Computed values

| Formula | Case | Method | Remark | Total electron ionization cross section at 12 eV [Å²] | Total electron ionization cross section at 15 eV [Å²] | Total electron ionization cross section at 20 eV [Å²] | Total electron ionization cross section at 30 eV [Å²] | Total electron ionization cross section at 50 eV [Å²] | Total electron ionization cross section at 70 eV [Å²] |
|---|---|---|---|---|---|---|---|---|---|
| gaseous S2F2 | name: disulfur difluoride | binary-encounter-Bethe (BEB) theory on Hartree-Fock orbitals with an ωB97M-V threshold | not checked against measurements | 0.131 | 0.782 | 1.98 | 4.34 | 6.65 | 7.40 |